Simulation summary

- [Y(H₂O)₈]³⁺(aq) + NO₃⁻(aq) ⇌ [Y(NO₃)(H₂O)₇]²⁺(aq) + H₂O, ligand, in any protonation state: nitrate: ωB97M-V/C-PCM//B3LYP-D4 with no outer waters (remark: the same calculation in ωB97M-V/SMD missed its lab check) log10 of the association constant at 25 °C 5.9
- the gas-phase dissociation HfMe(NMe2)⁺ → Hf(NMe2) + CH3⁺: ωB97M-V//ωB97X-D3(BJ) (remark: not checked against measurements) dissociation energy D_0 6.57 eV
- Ru(0001)-(2×2) with 0.25 ML of O in hcp sites, N atom (bonded to 2 C, and to Ru of the surface) of intact adsorbed imidazole, coverage 0.99 per nm²: RPBE ΔSCF on r2SCAN+rVV10 geometries (remark: not checked against measurements) core-level N 1s binding-energy shift (relative to N bonded to 2 C in gaseous imidazole, after adding the adsorbate-free surface's work function) 0.22 eV
- a-Si₃N₄ surface bearing 4.3 NH₂ groups and 4.3 NH groups per nm², reaction [C11H19O2]* + HfCp(NMe2)3 → NMe2* + [C11H19O2]Hf(C5H5)(NMe2)2 (HfCp(NMe2)3 = (cyclopentadienyl)tris(dimethylamido)hafnium) at a full inhibitor layer of 2,2,6,6-tetramethyl-3,5-heptanedione (enol) (bound by Hthd + NH2* → C11H19O2* + NH3; 1.7 per nm²), less one molecule per cell,, 1.16 nm² cell: HSE06-D3(BJ)//r2SCAN+rVV10 (remark: not checked against measurements; from a constrained structure, not a true saddle; its edge-sharing tetrahedra may be unusually reactive; one patch of a glass that a learned potential made; the reference layer relaxed to a lower form; the slab has a lower form) apparent barrier (transition state vs. separated reactants) 4.58 eV, ETS − EIS, with the adsorbed state as initial state (IS) 5.57 eV